Calculated properties

## HfNbAu [P4/nmm], (100) surface, 5.1 Å film
DFT-PBEsol results
vacuum work function: 3.82 eV

## MgTaRuIr (110) surface [F-43m], 15.4 Å thick film
DFT (LDA) results
vacuum work function: 4.37 eV

## MgRh4Zn3 [R-3m], (11-20) surface, 10.6 Å film
DFT (LDA) results
vacuum work function: 4.63 eV

## Zr4Ru (100) surface [I4/m], 11.7 Å thick film
DFT-PBEsol results
vacuum work function: 3.65 eV

## Ag4Al3, thin (100)-oriented layer, ~11 Å thick ({211} of the parent cubic lattice), outermost Ag replaced by Cu
DFT-r2SCAN results
vacuum work function: 4.52 eV

## Rh2ZnIn2 (100) surface [P4/mbm], 13.0 Å thick film
vdW-DF3-opt1 results
vacuum work function: 4.49 eV

## SrNiGe3 (100) surface [I4mm], 8.7 Å thick film
TM results
vacuum work function: 3.82 eV

## RuCu [P-6m2], (11-20) surface, 7.8 Å film
r2SCAN+rVV10 results
vacuum work function: 4.55 eV

## LaZr2Ir2 (100) surface [I4/mmm], 6.8 Å thick film
BEEF-vdW results
vacuum work function: 3.84 eV

## Co2AgSn4 [R-3m], (0001) surface, 9.0 Å film
DFT-PBEsol results
vacuum work function: 4.23 eV

## ScZrCoSi2 [C2/m], (010) surface, 7.7 Å film
DFT-HSE06 results
vacuum work function: 4.26 eV

## Sc3As2S, thin (010)-oriented layer, ca. 8 Å thick, outermost scandium exchanged for gallium
DFT-PBEsol results
remark: doubtful
vacuum work function: 5.00 eV